With a mean-field microkinetic model on rev-vdW-DF2 (worse than guessing on published processes), we obtain for Mo thermal ALD process Mo(CO)6/O2/H2 on Mo(110) (doses: 10 Pa for 2 s then 100 Pa for 10 s then 100 Pa for 10 s, with 5 s purges) (remark: this model missed its lab check; the model has no sink for the precursor's carbon, so any that stays limits growth; saturation is unsure, as dense layers rebuild the surface; unlimited, CVD-like growth from an endless supply of gas, with solid MoO2 favoured) a net Mo growth per cycle (200 °C) of 130 atoms/nm².